Computed values

Ru(0001) with Cr in a quarter of its top layer
functional: DFT (PBEsol)
remark: the added element's arrangement is assumed
d-band center of surface-layer Cr relative to the Fermi level: -0.20 eV
d-band center of surface-layer Ru relative to the Fermi level: -1.44 eV